r2SCAN+rVV10 run on La₃YO (Pm3̄m, no. 221) finished: 2p-projected electron count per O site in the occupied bands = 4.7, barycentre of the filled part of the O 2p band referenced to the Fermi energy = -4.74 eV
DFT-r2SCAN run on Ca4RuN4 (P-1) finished: 4d-projected electron count per Ru site in the occupied bands = 6.3, occupied Ru 4d band center relative to the valence band maximum = -3.98 eV, 2p-projected electron count per N site in the occupied bands = 4.5, occupied N 2p band center relative to the valence band maximum = -3.47 eV
DFT-r2SCAN run on La₅Al₅Sn (P6̄m2, no. 187) finished: 5s-projected electron count per Sn site in the occupied bands = 1.4, barycentre of the filled part of the Sn 5s band referenced to the Fermi energy = -7.07 eV, 5p-projected electron count per Sn site in the occupied bands = 2.9, barycentre of the filled part of the Sn 5p band referenced to the Fermi energy = -1.75 eV
DFT-r2SCAN run on Y₂Ag₄Zn₃ (Fmmm, no. 69) finished: 4d-projected electron count per Y site in the occupied bands = 2.5, barycentre of the filled part of the Y 4d band referenced to the Fermi energy = -1.98 eV, 4d-projected electron count per Ag site in the occupied bands = 9.8, barycentre of the filled part of the Ag 4d band referenced to the Fermi energy = -5.09 eV, 3d-projected electron count per Zn site in the occupied bands = 10, barycentre of the filled part of the Zn 3d band referenced to the Fermi energy = -7.38 eV
r2SCAN+rVV10 run on C₁₀H₁₆ClN₃O₃ (P1̄, no. 2) finished: 2p-projected electron count per C site in the occupied bands = 2.8, occupied C 2p band center relative to the valence band maximum = -5.52 eV, 1s-projected electron count per H site in the occupied bands = 0.6, occupied H 1s band center relative to the valence band maximum = -6.19 eV, 2p-projected electron count per O site in the occupied bands = 4.6, occupied O 2p band center relative to the valence band maximum = -4.12 eV
DFT-r2SCAN run on Y₂WRu₅B₂ (P4/mbm, no. 127) finished: 4d-projected electron count per Y site in the occupied bands = 2.1, barycentre of the filled part of the Y 4d band referenced to the Fermi energy = -2.55 eV, 5d-projected electron count per W site in the occupied bands = 4.6, barycentre of the filled part of the W 5d band referenced to the Fermi energy = -3.08 eV, 4d-projected electron count per Ru site in the occupied bands = 7.3, barycentre of the filled part of the Ru 4d band referenced to the Fermi energy = -2.42 eV
DFT-r2SCAN run on Sc₆CSe₃ (P2₁/c, no. 14) finished: 3d-projected electron count per Sc site in the occupied bands = 1.9, barycentre of the filled part of the Sc 3d band referenced to the Fermi energy = -2.13 eV, 2p-projected electron count per C site in the occupied bands = 3.5, barycentre of the filled part of the C 2p band referenced to the Fermi energy = -2.77 eV, 4p-projected electron count per Se site in the occupied bands = 4.7, barycentre of the filled part of the Se 4p band referenced to the Fermi energy = -5.07 eV
DFT-r2SCAN run on Sc₈AsSe₃S₄ (R3̄m, no. 166) finished: 3d-projected electron count per Sc site in the occupied bands = 2.0, barycentre of the filled part of the Sc 3d band referenced to the Fermi energy = -3.40 eV, 4s-projected electron count per As site in the occupied bands = 1.6, barycentre of the filled part of the As 4s band referenced to the Fermi energy = -11.74 eV, 4p-projected electron count per As site in the occupied bands = 4.1, barycentre of the filled part of the As 4p band referenced to the Fermi energy = -3.44 eV
r2SCAN+U run on MgTi₂O₄ (P1, no. 1) finished: 3d-projected electron count per Ti site in the occupied bands = 2.1, occupied Ti 3d band center relative to the valence band maximum = -3.64 eV, 2p-projected electron count per O site in the occupied bands = 5.1, occupied O 2p band center relative to the valence band maximum = -5.23 eV
r2SCAN+rVV10 run on C₈H₁₄N₂O₉Sr (C2/c, no. 15) finished: 1s-projected electron count per H site in the occupied bands = 0.5, occupied H 1s band center relative to the valence band maximum = -5.55 eV
DFT-r2SCAN run on Ba2ZnGe3 (Fmmm) finished: 4p-projected electron count per Ge site in the occupied bands = 3.5, barycentre of the filled part of the Ge 4p band referenced to the Fermi energy = -2.79 eV
DFT-r2SCAN run on Ca₃GeSi₂O₉ (P1̄, no. 2) finished: 4s-projected electron count per Ge site in the occupied bands = 0.6, occupied Ge 4s band center relative to the valence band maximum = -7.51 eV, 4p-projected electron count per Ge site in the occupied bands = 1.0, occupied Ge 4p band center relative to the valence band maximum = -3.68 eV, 3p-projected electron count per Si site in the occupied bands = 0.9, occupied Si 3p band center relative to the valence band maximum = -3.66 eV